DFT results

| Crystal | Symmetry | Method | Mean first-shell distance at the Cs site [angstrom] |
|---|---|---|---|
| Cs8SeSTe2 | No. 10 | HSE06 hybrid DFT | 4.033 |
| Cs3Nb2S11 | No. 15 | GGA-PBEsol | 3.686 |